First-principles data

Compound & Functional & Remark & Segregation energy from the same defect in bulk RuAl (negative if bound) [eV] \\
\hline
Σ5 (310)[001] symmetric tilt grain-boundary diffusion of interstitial F in CsCl-type RuAl & DFT (r2SCAN) & not checked against measurements & -2.62 \\